formula & symmetry & system & functional & result \\
\hline
HfZnIn2 & C2/m & - & rev-vdW-DF2 & DOS near E$_F$ (about ±0.4 eV) 0.341 states/eV per atom \\
Mg$_2$CaBN$_3$ & P6$_3$/mmc, #194 & -1% biaxial strain in the (0001) plane & optB88-vdW & DOS near E$_F$ (about ±0.4 eV) 0.203 states/eV per atom; E$_{strained}$ − E$_{unstrained}$ 1.630 meV atom⁻¹; average in-plane stress (σ$_{xx}$ + σ$_{yy}$)/2 (tensile > 0) -1.846 GPa \\